{"formula": "delta-WO3", "xc": "RPBE//rev-vdW-DF2", "remark": "not checked against measurements; has imaginary modes", "formation energy [eV/atom]": -2.01, "experiment": "formation enthalpy = -843 kJ/mol (triclinic)"}